DFT results

* HfZr4Ag (P4/mmm, tetragonal): PET-MAD-S 1.6 (machine-learned potential) lowest optical-branch frequency at the BZ center (negative for an imaginary mode) 64.89 1/cm
* In3PAsSb (C222, orthorhombic): r2SCAN lowest optical-branch frequency at the BZ center (negative for an imaginary mode) 45.65 1/cm, mean phonon thermal conductivity κph at a temperature of 300 K 12.00 W/mK, mean κ_lat of the monoisotopic crystal at T = 300 K 12.03 W/mK
* Sr2PdCu (R3m, rhombohedral), -3% biaxial strain in the (11-20) plane: r2SCAN lowest optical-branch frequency at the BZ center (negative for an imaginary mode) 72.61 1/cm
* Ga3Al3P2Sb4 (P3m1, trigonal), +1.5% uniaxial strain along [11-20]: PET-OMat-S (machine-learned potential) lowest optical-branch frequency at the BZ center (negative for an imaginary mode) 29.89 1/cm
* MgHg4Se4Te (I-4m2, tetragonal), +2.4% biaxial strain in the (001) plane: r2SCAN lowest optical-branch frequency at the BZ center (negative for an imaginary mode) 13.67 1/cm
* Mo2Cr3Fe (R-3m, rhombohedral), +3% uniaxial strain along [11-20], other dimensions held: PBEsol lowest optical-branch frequency at the BZ center (negative for an imaginary mode) 111.5 1/cm
* TaZrSi4 (Cm, monoclinic): PBEsol lowest optical-branch frequency at the BZ center (negative for an imaginary mode) 54.22 1/cm
* Na2YKI5Br (P1), on the lattice of Na2YAgI5Br: r2SCAN lowest optical-branch frequency at the BZ center (negative for an imaginary mode) 33.75 1/cm
* CSe2 (Cmce), at 3 GPa: LDA lowest optical-branch frequency at the BZ center (negative for an imaginary mode) 54.95 1/cm
* TaVPd2Al2 (P-4m2): vdW-DF3-opt2 lowest optical-branch frequency at the BZ center (negative for an imaginary mode) 129.0 1/cm
* Bi2VO5 (Cmc21, orthorhombic): PBEsol lowest optical-branch frequency at the BZ center (negative for an imaginary mode) 61.73 1/cm
* SrV2O6 (C2/m, monoclinic), +2.4% biaxial strain in the (010) plane: r2SCAN+D3(BJ) lowest optical-branch frequency at the BZ center (negative for an imaginary mode) 82.16 1/cm, orientationally averaged electronic relative permittivity εr,∞ 4.426, directionally averaged long-wavelength refractive index 2.104
* AgNiP (F-43m, cubic): PET-OMat-S (machine-learned potential) lowest optical-branch frequency at the BZ center (negative for an imaginary mode) 138.1 1/cm
* SrCu (R-3m, rhombohedral), -2% uniaxial strain along [0001]: r2SCAN lowest optical-branch frequency at the BZ center (negative for an imaginary mode) 70.26 1/cm
* La2Ir2Ni (Immm), +3% biaxial strain in the (001) plane: HSE06 lowest optical-branch frequency at the BZ center (negative for an imaginary mode) 59.60 1/cm
* LiSrP (P-6m2), +1.2% biaxial strain in the (11-20) plane: LDA lowest optical-branch frequency at the BZ center (negative for an imaginary mode) 126.3 1/cm
* Sn3HfO8 (C2/m, monoclinic): PBEsol lowest optical-branch frequency at the BZ center (negative for an imaginary mode) 89.92 1/cm, mean phonon thermal conductivity κph at a temperature of 300 K 22.88 W/mK, mean κ_lat of the monoisotopic crystal at T = 300 K 23.46 W/mK
* Hf4O (Pm-3m): HSE06 lowest optical-branch frequency at the BZ center (negative for an imaginary mode) 97.44 1/cm
* Heusler FeCo2Ge (Fm-3m), +1.6% uniaxial strain along [111]: HISS lowest optical-branch frequency at the BZ center (negative for an imaginary mode) 175.6 1/cm
* NbTiN (P31m): MACE-MPA-0 (machine-learned potential) lowest optical-branch frequency at the BZ center (negative for an imaginary mode) 143.4 1/cm
* Y4P3Sb (Cmmm, orthorhombic): PBEsol lowest optical-branch frequency at the BZ center (negative for an imaginary mode) 95.70 1/cm
* anti-K2NiF4-type Ca4Bi2O, +1.5% shear strain between [100] and [001]: r2SCAN+D3(BJ)-ATM lowest optical-branch frequency at the BZ center (negative for an imaginary mode) 62.73 1/cm, orientationally averaged electronic relative permittivity εr,∞ 8.704, directionally averaged long-wavelength refractive index 2.950
* SrPbHf2O6 (Imm2), +2% uniaxial strain along [001]: r2SCAN lowest optical-branch frequency at the BZ center (negative for an imaginary mode) 43.66 1/cm, orientationally averaged electronic relative permittivity εr,∞ 4.883, directionally averaged long-wavelength refractive index 2.210
* Ag2CuRu (P4mm): PBEsol lowest optical-branch frequency at the BZ center (negative for an imaginary mode) 85.78 1/cm